{"formula": "Hf4Ru7As6", "sg": "Amm2", "xc": "r2SCAN, with independent particles", "optical constant k of the film at 365 nm": 2.65, "n (film, λ = 365 nm)": 3.08}
{"formula": "AlSbSiO5", "sg": "#15", "xc": "HSE06+D3", "theoretical energy band gap [eV]": 3.26}
{"formula": "(001) BePt4S5 surface", "sg": "#119", "xc": "r2SCAN", "surface energy [J/m2]": 0.91}
{"formula": "ZnGa2GeN4", "sg": "P-42m", "xc": "r2SCAN", "net spin moment [Bohr magnetons per atom]": 0.00}
{"formula": "chalcopyrite BeSiN2", "sg": "I-42d", "case": "temperature: 300, mass of: Si, mass: 9.0", "xc": "Boltzmann equation in r2SCAN, with Si's mass set to 9", "average lattice thermal conductivity at 300 K (BTE, r2SCAN) with the atomic mass of one element changed [W/mK]": 315.02, "r2SCAN Boltzmann-transport lattice thermal conductivity κl along the best-conducting direction at 300 K after mass substitution on one element [W/mK]": 329.81, "lowest directional κL at 300 K (r2SCAN, phonon BTE, mass of one element altered) [W/mK]": 307.63, "lattice thermal conductivity anisotropy κ_max/κ_min at 300 K with one element's mass changed (BTE, r2SCAN)": 1.07, "orientationally averaged lattice thermal conductivity κl at 300 K with monoisotopic elements and mass substitution on one species (Peierls–Boltzmann equation, r2SCAN) [W/mK]": 321.48, "mean relative phonon linewidth at 300 K (BTE, r2SCAN, one element's mass changed) [%]": 0.12}
{"formula": "SrMgZnSb2", "sg": "#156", "xc": "r2SCAN", "average volume per atom [Å^3/atom]": 28.7}
{"formula": "Zr7TiNb8O24N8", "sg": "P1", "xc": "HSE06", "ΔEf [eV per atom]": -2.67}
{"formula": "(10-13) Ca3Mg6Si5 surface", "sg": "#176", "xc": "r2SCAN", "surface energy [J/m2]": 0.99}